Computed values

LiNi2H4 (space group Cmcm), spin-orbit: if heavy
functional: anisotropic Eliashberg theory in r2SCAN
superconducting temperature by anisotropic Eliashberg theory in r2SCAN, with any correction for spin-orbit coupling: 0.0 K

Ti₅Al₂N₈H₂ (space group P-3m1, no. 164), spin-orbit: if heavy
functional: anisotropic Eliashberg theory in r2SCAN
superconducting temperature by anisotropic Eliashberg theory in r2SCAN, with any correction for spin-orbit coupling: 17.3 K

ThSi2-type BaGe₂, spin-orbit: if heavy
functional: anisotropic Eliashberg theory in r2SCAN
superconducting temperature by anisotropic Eliashberg theory in r2SCAN, with any correction for spin-orbit coupling: 4.9 K

W5Si3-type V₅Si₃, spin-orbit: if heavy
functional: anisotropic Eliashberg theory in r2SCAN
superconducting temperature by anisotropic Eliashberg theory in r2SCAN, with any correction for spin-orbit coupling: 0.3 K

Zn₂Ni₄CoSi₈ (space group I4/mmm, no. 139), spin-orbit: if heavy
functional: anisotropic Eliashberg theory in r2SCAN
superconducting temperature by anisotropic Eliashberg theory in r2SCAN, with any correction for spin-orbit coupling: 0.5 K

AlCrB (space group Cmcm, no. 63), spin-orbit: if heavy
functional: anisotropic Eliashberg theory in r2SCAN
superconducting temperature by anisotropic Eliashberg theory in r2SCAN, with any correction for spin-orbit coupling: 0.0 K

ZnLa₂O₂ (space group I4/mmm, no. 139)
functional: anisotropic Eliashberg theory in r2SCAN
superconducting temperature by anisotropic Eliashberg theory in r2SCAN, with any correction for spin-orbit coupling: 6.3 K

ReB2-type RuB₂ (space group P6₃/mmc, no. 194), spin-orbit: if heavy
functional: anisotropic Eliashberg theory in r2SCAN
superconducting temperature by anisotropic Eliashberg theory in r2SCAN, with any correction for spin-orbit coupling: 7.8 K

Mo₄Zr₂Sc₃C₉ (space group R-3m, no. 166), spin-orbit: if heavy
functional: anisotropic Eliashberg theory in r2SCAN
superconducting temperature by anisotropic Eliashberg theory in r2SCAN, with any correction for spin-orbit coupling: 29.0 K

Zr₂Sc₂YN₅ (space group R-3m, no. 166), spin-orbit: if heavy
functional: anisotropic Eliashberg theory in r2SCAN
superconducting temperature by anisotropic Eliashberg theory in r2SCAN, with any correction for spin-orbit coupling: 4.1 K

ZnTcTi₃ (space group I4mm, no. 107), spin-orbit: if heavy
functional: anisotropic Eliashberg theory in r2SCAN
superconducting temperature by anisotropic Eliashberg theory in r2SCAN, with any correction for spin-orbit coupling: 2.2 K

Ti₉N₈ (space group P-31m, no. 162), spin-orbit: if heavy
functional: anisotropic Eliashberg theory in r2SCAN
superconducting temperature by anisotropic Eliashberg theory in r2SCAN, with any correction for spin-orbit coupling: 4.1 K

VTc4Si3 (space group I4/mcm), spin-orbit: if heavy
functional: anisotropic Eliashberg theory in r2SCAN
superconducting temperature by anisotropic Eliashberg theory in r2SCAN, with any correction for spin-orbit coupling: 19.2 K

LiScRhH6 (space group F-43m), spin-orbit: if heavy
functional: anisotropic Eliashberg theory in r2SCAN
superconducting temperature by anisotropic Eliashberg theory in r2SCAN, with any correction for spin-orbit coupling: 2.2 K

Ti3S4 (space group P63/m), spin-orbit: if heavy
functional: anisotropic Eliashberg theory in r2SCAN
superconducting temperature by anisotropic Eliashberg theory in r2SCAN, with any correction for spin-orbit coupling: 0.0 K

ZrYN₂ (space group R-3m, no. 166), spin-orbit: if heavy
functional: anisotropic Eliashberg theory in r2SCAN
superconducting temperature by anisotropic Eliashberg theory in r2SCAN, with any correction for spin-orbit coupling: 2.0 K

ScNb5C6 (space group P4/mmm), spin-orbit: if heavy
functional: anisotropic Eliashberg theory in r2SCAN
superconducting temperature by anisotropic Eliashberg theory in r2SCAN, with any correction for spin-orbit coupling: 14.8 K

Nb4MoGaAl2 (space group I4/mcm)
functional: anisotropic Eliashberg theory in r2SCAN
superconducting temperature by anisotropic Eliashberg theory in r2SCAN, with any correction for spin-orbit coupling: 0.7 K

BeCu (space group R-3m, no. 166), spin-orbit: if heavy
functional: anisotropic Eliashberg theory in r2SCAN
superconducting temperature by anisotropic Eliashberg theory in r2SCAN, with any correction for spin-orbit coupling: 0.5 K

CrB-type VB (space group Cmcm), spin-orbit: if heavy
functional: anisotropic Eliashberg theory in r2SCAN
superconducting temperature by anisotropic Eliashberg theory in r2SCAN, with any correction for spin-orbit coupling: 0.0 K

AlNb₃Mg₂B₁₂ (space group P6/mmm, no. 191), spin-orbit: if heavy
functional: anisotropic Eliashberg theory in r2SCAN
superconducting temperature by anisotropic Eliashberg theory in r2SCAN, with any correction for spin-orbit coupling: 1.8 K

Sc₂O (space group I4₁/amd, no. 141)
functional: anisotropic Eliashberg theory in r2SCAN
superconducting temperature by anisotropic Eliashberg theory in r2SCAN, with any correction for spin-orbit coupling: 0.0 K

LiNbB4 (space group P6/mmm), spin-orbit: if heavy
functional: anisotropic Eliashberg theory in r2SCAN
superconducting temperature by anisotropic Eliashberg theory in r2SCAN, with any correction for spin-orbit coupling: 0.0 K

RuFe₄Si₅ (space group R-3m, no. 166), spin-orbit: if heavy
functional: anisotropic Eliashberg theory in r2SCAN
superconducting temperature by anisotropic Eliashberg theory in r2SCAN, with any correction for spin-orbit coupling: 0.0 K